harmonic transition-state theory on optB88-vdW//rev-vdW-DF2 gives the reaction Rh(acac)(cod)* → Rh(cod)* + acac* on Rh(111) precovered with 5.7 NH per nm² (1.57 nm² cell, acac: acetylacetonate, cod: 1,5-cyclooctadiene) (remark: the same calculation in rev-vdW-DF2 missed its lab check on clean surfaces' barriers; any barrier to entering the layer is left out; may be too fast, as any rise to the separated fragments isn't counted) a decadic logarithm of the reactive sticking coefficient at 300 °C in the absence of blocking by the layer of -3.9.
DFT-r2SCAN gives a Ga atom (bonded to 5 O; 2.83 Å from the defect) at an O vacancy (charge +2; the missing O was bonded to 1 In and 2 Ga; nearest metals Ga at 2.2 Å, Ga at 2.4 Å, Ga at 2.8 Å, Ga at 2.8 Å and In at 2.9 Å) in amorphous In-Ga oxide (In:Ga = 1:5) (remark: such values missed their lab check; a learned potential made the glass) a C_Q(⁷¹Ga) of 12.2 MHz and a η (EFG) of 0.51.
RPBE on r2SCAN geometries gives vacancy-mediated Rh diffusion in cubic nickel disilicide (Fm-3m) (Ni-site species + V_Ni pair, chemical-potential range cut off by elemental precipitation or spontaneous vacancies, stability against other compounds not imposed) (remark: the same calculation in r2SCAN missed its lab check; an upper bound; diffusion in real samples may be far faster) an activation energy of diffusion with equilibrium vacancies, Ni-rich of 5.80 eV and an activation energy of diffusion with equilibrium vacancies, Si-rich of 4.86 eV.
DFT-r2SCAN gives cation-codoped polar orthorhombic ZrO2 containing Sr (3.12% of cation sites) and Ta (6.25% of cation sites) (fully relaxed, one Zr29Ta2SrO64 SQS, uniform shift-across (SA) switching path through Pbcm, O passing through the cation planes) (remark: the same calculation in r2SCAN+rVV10 missed its lab check; real films switch at far lower fields) an E_c,int from the path's maximum slope, forward direction of 15.1 MV/cm and an intrinsic coercive field for backward switching, from the steepest slope of the energy path of 15.7 MV/cm.